First-principles data

[DFT-HSE06] rhombohedral HfGa8C7 (R-3m, No. 166): formation energy from the elements = 0.29 eV per atom
[DFT-r2SCAN] orthorhombic ordered ZrI1.5Br0.5 (Pmn2_1, No. 31): ρ = 5.46 g/cm^3, energy above the convex hull of competing phases = 9 meV per atom, atomization energy per atom = 3.89 eV per atom
[DFT-r2SCAN] sphalerite-type CdTe: ρ = 5.66 g/cm^3, energy above the convex hull of competing phases = -336 meV per atom, atomization energy per atom = 2.24 eV per atom; vs measured: density 5.86 g/cm³ (cubic), cohesive energy 2.06 eV per atom (heats of formation)
[DFT-r2SCAN] monoclinic ordered ZnSiSb0.5P1.5(30-1) (C2, No. 5): γ_surf = 0.82 J m⁻²
[DFT-r2SCAN] B3 MgTe: conduction-band density of states effective mass = 0.20 m_0, hole DOS mass = 3.51 m_0, minimum energy separation to the next conduction band for states near the CBM = 2.75 eV, minimum directional electron effective mass = 0.21 m_0, heaviest principal electron mass = 0.21 m_0, absolute CBM offset between spin channels = 0.00 eV
[DFT-r2SCAN] triclinic Ca4SnN4(113) (P-1, No. 2) (remark: may be polar): γ_surf = 1.27 J m⁻²
[DFT-r2SCAN] hexagonal EuCu2Al3 (P6/mmm, No. 191): formation energy from the elements = -0.41 eV per atom
[r2SCAN, against HSE06's band edges] rhombohedral ordered In1.5Ga0.5O3 (R-3, No. 148), Ag_i: ionization energy of the deepest defect level, measured from the nearer band edge = 0.93 eV